Calculations on Ag interstitial in a-Zn2SiO4 (q = +1, mean over supercells) with RPA on r2SCAN's orbitals (remark: not checked against measurements; a learned potential made the glass; from 1 of 2 cells) yield a change in the 10 Å migration barrier from the lowest site, relative to r2SCAN of 0.23 eV.
Calculations on K interstitial in a-Y2Si2O7 (q = +1, mean over supercells) with RPA on r2SCAN's orbitals (remark: not checked against measurements; a learned potential made the glass; a lower path may be missing; from 1 of 2 cells) yield a change in the 10 Å migration barrier from the lowest site, relative to r2SCAN of -0.01 eV.